Computed values

When an O vacancy with added N near the interface of amorphous ZrO2 on amorphous Al2O3 (0.1 Å into the amorphous Al2O3 from interface 1) is calculated with HISS (remark: one site in one model; a metastable level in HSE06; a nearby site is lower; a lower state of another sort isn't counted; includes a wider rearrangement of the stack; an unsure charge correction; the same calculation in HSE06 missed its lab check), the trap energy E$_T$ − E$_V$ for the +4/+3 transition, with respect to the a-ZrO$_2$ valence band is 1.96 eV.